Computed values

[RPBE] CH2/c-TaN(100), clean surface, distorted, adsorbed without dissociation, 0.65/nm² (remark: the thin slab distorts; the surface is metastable, as it has a lower form): length of the shortest adsorbate-to-surface C-Ta bond = 2.24 Å